DFT results

Q: What does r2SCAN+U+rVV10 give for Al2CuCl8 [#14]?
A: The number of electrons in occupied 3d states per Cu atom is 9.3, the Cu 3d-band center vs. VBM (occupied states) is -3.30 eV, the number of electrons in occupied 3p states per Al atom is 1.5, the number of electrons in occupied 3p states per Cl atom is 5.4 and the Cl 3p-band center vs. VBM (occupied states) is -1.67 eV.